- ZrN (zirconium mononitride) (P6_3/mmc): GGA-PBEsol (remark: doubtful) mean Fermi velocity 4.810 10⁵ m/s
- CuCo7 (Cmm2): PET-OMat-S (machine-learned potential) lowest optical phonon at the zone centre (negative if imaginary) 128.1 cm⁻¹
- Hg6S3Te2Se (P31m): GGA-PBE (remark: doubtful) volume 30.7 Å³ per atom
- Zr3TiO8 (I-42m): rigid-ion Morse (force field) volume 11.2 Å³ per atom
- Nb2CN (Pmm2), +1% biaxial strain in the (100) plane: GGA-PBE lattice constant a 2.860 Å, lattice constant b 3.045 Å, lattice constant c 5.255 Å, density 7.688 g/cm³, mean distance to the nearest neighbour 2.254 Å, shortest distance from N to its first shell of neighbours 2.262 Å
- Ba2LaAu3O7 (Pmmm): GGA-PBEsol formation energy -1.59 eV per atom
- Tl2SnCl6 (thallium hexachlorostannate) (Fm-3m), +1.6% isotropic strain within the (110) plane: GGA-PBE (remark: doubtful) hole mass (harmonic mean over directions) 1.843 m_e
- GaAlN2 (Cm), (001) biaxial strain, ε_∥ = +2%, ε_⊥ = 0: GGA-PBE mean distance to the nearest neighbour 1.946 Å, shortest distance from Ga to its first shell of neighbours 1.975 Å, longest distance from Ga to its first shell of neighbours 2.017 Å
- WZ indium(III) arsenide: GGA-PBE (remark: doubtful) elastic constant C44 19.92 GPa, Poisson's ratio (Hill average) 0.294, Vickers hardness (empirical estimate) 3.490 GPa, longitudinal speed of sound in a polycrystal 3.858 km/s, transverse speed of sound in a polycrystal 2.085 km/s, elastic Debye temperature 223.9 K; vs lab value: InAs (F-43m): Poisson's ratio = 0.3, Knoop hardness = 330 kgf/mm² (298 K), longitudinal speed of sound = 4.28 km/s, transverse speed of sound = 2.35 km/s; InAs (sphalerite, F-43m): Debye temperature = 249 K
- willemite-II Si3N4 (I-43d), +1% biaxial strain in the (111) plane, other dimensions held: GFN1-xTB (tight binding) (remark: doubtful) hole mass (harmonic mean over directions) 2.265 m_e
- NbSSe (P-6m2), P-6m2 ordering, 5% unlike pairs: r²SCAN (remark: doubtful: it includes the strain energy of another functional's geometry) energy relative to the P-6m2 order with 30% unlike pairs -3.904 meV/atom
- ScGa3O6 (Cm): GGA-PBE mean distance from the Sc site to its 4 nearest neighbours 2.027 Å
- MgZnO2 (P3m1): WC electron effective mass 0.24 electron masses
- Sc4InGaN6 (C2/m): GGA-PBEsol formation energy -1.35 eV per atom
- KCuVN2 (P-4m2), -2% uniaxial strain along [110]: GGA-PBE density of states within about 0.2 eV of the Fermi level 0.344 states/eV per atom, spin polarisation near the Fermi level 47.90 %, largest spin moment on one atom 0.853 μB
- WReSe4 (P-6m2): optB88-vdW density of states within about 0.2 eV of the Fermi level 0.633 states/eV per atom